First-principles data

clean amorphous Al2O3 surface, reaction Al* + Hhfac(g) → Al(hfac)* + H* (on O) at a top Al atom (originally bonded to 3 O), 1.11 nm² cell | RPBE//r²SCAN+rVV10 (remark: not checked against measurements; one patch of a glass that a learned potential made) | reaction energy of ligand uptake: -1.82 eV